Computed values

## bond scission of adsorbed CH3N that gives CH2N* and H* on ruthenium (10-11)
harmonic transition-state theory on r2SCAN+rVV10//rev-vdW-DF2 results
remark: the same calculation in rev-vdW-DF2 missed its lab check on barriers
lg(k_fwd/s⁻¹) at 200 °C: 6.9
lg(k_fwd/s⁻¹) at 300 °C: 7.9
lg(k_fwd/s⁻¹) at 400 °C: 8.7
log10(k_rev/s⁻¹) at 300 °C, per site at unit coverages: 6.3